We ran HSE on Ag$_{2}$RbPS$_{4}$ (I$\bar{4}$2m, no. 121) (lattice parameters set to Na$_{2}$RbPS$_{4}$ values) and found that its calculated smallest direct gap is 3.032 eV. We ran r²SCAN on Be$_{2}$PN$_{3}$ (Cmc2$_{1}$, no. 36) and found that its bulk modulus is 230 GPa. When Sc$_{2}$Ti$_{4}$C$_{3}$ (C2/m, no. 12) is calculated with HSE, the elastic Debye temperature is 582.0 K. We ran HSE on ZrSiP2 (Pm) (remark: without LO-TO splitting) and found that its highest zone-center phonon frequency is 517 cm-1.